First-principles data

| formula | space group | case | theory | remark | calculated band gap [eV] | experiment |
|---|---|---|---|---|---|---|
| CuMgP | P4/nmm | - | DFT-LDA | doubtful: the gap is so narrow that the bands may be crossed or inverted | 0.06 | - |
| Ir4Ru | I4/m | - | AM05 | - | 0.00 | - |
| PdLiIn2 | Fm-3m | - | HSE06 hybrid DFT | - | 0.00 | - |
| CMgN2 | P63/mmc | - | r2SCAN meta-GGA | - | 4.13 | - |
| O6Sr2TiZr | C2/m | (001) plane strained biaxially by -0.8% | PBE0 | - | 4.95 | - |
| CdPd3 | Pmm2 | - | DFT (PBEsol) | - | 0.00 | - |
| Ge2S3SeSn2 | Cm | (001) plane strained biaxially by +2% | r2SCAN meta-GGA | doubtful: it relaxed to a cell whose proportions differ from the given one's by over 8% | 0.23 | - |
| C3Ga4 | R-3m | (0001) plane strained biaxially by -0.8% | HISS | - | 1.46 | - |
| Rh2Ru | P-3m1 | - | vdW-DF2 | - | 0.00 | - |
| Pb2Hg2SeTe3 | R-3m | on the lattice of Pb2Sn2SeTe3 | DFT-LDA | - | 0.00 | - |
| MgIn2SiN4 | I-42m | - | HSE06 hybrid DFT | - | 2.45 | - |
| HfO3Sr | C2/m | - | DFT (PBEsol) | - | 3.69 | HfO3Sr (cubic perovskite, Pm-3m): band gap = 6.1 eV |
| Au2Br4CsRb5 | C2/m | (001) plane strained biaxially by -0.5% | GW (G₀W₀@r2SCAN) | - | 5.51 | - |
| Hf3Sn | Pm-3n | - | WC | - | 0.00 | - |
| ordered Mg0.5Cd0.5Te | P-4m2 | (001) plane strained biaxially by +2.4% | GW (G₀W₀@r2SCAN) | - | 2.53 | - |
| NaLiCuPS4 | I-4 | +1.6% biaxial strain in the (001) plane | HISS | - | 3.58 | - |